Computed values

Formula  Symmetry  System  Method  Remark  Result
LaAgO3  R-3c  -  DFT (PBEsol)  without LO-TO splitting  highest zone-center phonon 564 cm-1
NiPd5Ag2  P2/m  on the lattice of Pd5PtAg2  DFT (PBEsol)  -  magnetic moment 0.22 μB/atom
Al₂IBr  C2/m  -  HSE06+D3(BJ)  -  theoretical smallest direct gap 1.291 eV; hole mass (harmonic mean over directions) 0.337 m_e
Ba₂SrWO₆  C2/m  -  HSE06 hybrid DFT  -  formation energy -2.78 eV/atom